Computed values

When CsLiTa2O6 (Fm-3m) is calculated with GGA-PBE (remark: doubtful: it includes the strain energy of another functional's geometry), the enthalpy of formation is -2.41 eV/atom.